Compound & Space group & System & Functional & Strain energy per atom [meV/atom] & Axial stress under uniaxial loading (tensile positive) [GPa] \\
\hline
ScAlO3 & R32 & -1.2% uniaxial strain along [0001] & PET-OMat-S (machine-learned potential) & 0.997 & -2.447 \\